Calculations on Ga2AlPSb2 (space group Imm2) with GGA-PBEsol yield a shear sound speed (polycrystalline) of 2.699 km s⁻¹ and a θ$_{D}$ from the mean sound velocity of 302.7 K.
With PET-OMAD-S (machine-learned potential), we obtain for Cd$_{3}$Hg$_{3}$Se$_{2}$Te$_{3}$S (space group Cm, No. 8) a shear sound speed (polycrystalline) of 1.386 km s⁻¹ and a θ$_{D}$ from the mean sound velocity of 148.6 K.
With GGA-PBEsol, we obtain for CdHg$_{3}$Zn$_{2}$Se$_{6}$ (space group Cm, No. 8) a shear sound speed (polycrystalline) of 1.583 km s⁻¹ and a θ$_{D}$ from the mean sound velocity of 177.9 K.
Calculations on HfZrV$_{2}$Sn$_{2}$ (space group Cmcm, No. 63) with HSE06 yield a shear sound speed (polycrystalline) of 2.140 km s⁻¹ and a θ$_{D}$ from the mean sound velocity of 268.4 K.
With GGA-PBEsol, we obtain for Mg2LiCuV2O8 (space group Amm2, no. 38) a shear sound speed (polycrystalline) of 3.743 km s⁻¹ and a θ$_{D}$ from the mean sound velocity of 563.2 K.
Calculations on CsNaCdO2 (space group C2/m) with GGA-PBEsol yield a shear sound speed (polycrystalline) of 1.854 km s⁻¹ and a θ$_{D}$ from the mean sound velocity of 232.6 K.
With LDA, we obtain for SnPb$_{3}$Te$_{4}$ (space group Pm$\bar{3}$m, No. 221) a shear sound speed (polycrystalline) of 1.931 km s⁻¹ and a θ$_{D}$ from the mean sound velocity of 201.4 K.
With BEEF-vdW, we obtain for Au$_{2}$HgSiSSe$_{3}$ (space group Cm, No. 8) a shear sound speed (polycrystalline) of 0.966 km s⁻¹ and a θ$_{D}$ from the mean sound velocity of 106.3 K.